InSnS2 (space group R-3m, rhombohedral) was studied in r2SCAN+rVV10, for the best-conducting or the mean polarisation, where its photon energy at which transitions between bands give an ε2 of 1 for the best-conducting or the mean polarisation equals 0.70 eV.
Ca2YCu3O6 (space group C2/m, monoclinic) was studied in r2SCAN, for the best-conducting or the mean polarisation, where its photon energy at which transitions between bands give an ε2 of 1 for the best-conducting or the mean polarisation equals 2.18 eV and its energy of the lowest plasmon for the best-conducting or the mean polarisation equals 1.98 eV.
Within r2SCAN, for the best-conducting or the mean polarisation, Y2ZrN3 (space group P-3m1, trigonal) is found to have a photon energy at which transitions between bands give an ε2 of 1 for the best-conducting or the mean polarisation of 0.37 eV and an energy of the lowest plasmon for the best-conducting or the mean polarisation of 1.96 eV.
Within r2SCAN, for the best-conducting or the mean polarisation, Sc4SbSeBr4 (space group P3m1, trigonal) is found to have a photon energy at which transitions between bands give an ε2 of 1 for the best-conducting or the mean polarisation of 0.33 eV.
Within r2SCAN, for the best-conducting or the mean polarisation, ZnSe (space group Fm-3m, cubic) is found to have a photon energy at which transitions between bands give an ε2 of 1 for the best-conducting or the mean polarisation of 2.31 eV and an energy of the lowest plasmon for the best-conducting or the mean polarisation of 0.71 eV.
NaSn2N2 (space group R-3m) was studied in r2SCAN+rVV10, for the best-conducting or the mean polarisation, where its photon energy at which transitions between bands give an ε2 of 1 for the best-conducting or the mean polarisation equals 1.94 eV and its energy of the lowest plasmon for the best-conducting or the mean polarisation equals 1.28 eV.
Ba2PbBiO6 (space group R-3, rhombohedral) was studied in r2SCAN+rVV10, for the best-conducting or the mean polarisation, where its photon energy at which transitions between bands give an ε2 of 1 for the best-conducting or the mean polarisation equals 0.57 eV and its energy of the lowest plasmon for the best-conducting or the mean polarisation equals 1.58 eV.
Within r2SCAN, for the best-conducting or the mean polarisation, Hf4C3N (space group Pm-3m, cubic) is found to have a photon energy at which transitions between bands give an ε2 of 1 for the best-conducting or the mean polarisation of 0.36 eV.